Simulation summary

PBEsol run on LiS (space group #194) finished: bulk modulus = 39 GPa